DFT results

Q: What does HSE06 give for F interstitial near the Si(001) interface with Si4O5N2 (amorphous Si4O5N2 layer, 0.6 Å away from interface 2, bonded to 1 silicon atom(s) when the charge is +1 and 1 when it is -1) (remark: one site in one model; includes a wider rearrangement of the stack; its rebonding leaves an atom further out short of a bond; the defect moves or rebonds away from this site; this method missed its lab check)?
A: The 0/-1 trap level above the silicon valence band edge is 1.13 eV, the depth of the (0/-1) transition level below the Si conduction band edge is 0.00 eV, the (0/-1) charge transition level above the a-Si4O5N2 VBM is 3.36 eV and the (0/-1) charge transition level below the CBM of amorphous Si4O5N2 is 2.64 eV.

Q: What does r2SCAN give for an N vacancy near the interface of Si2N2O on Si(001) (3.3 Å into the amorphous Si2N2O from interface 1, at a site bonded to 3 Si) (remark: one site in one model; one charge is only metastable; the same calculation in HSE06 missed its lab check)?
A: The 0/-1 trap level above the silicon valence band edge is 0.82 eV.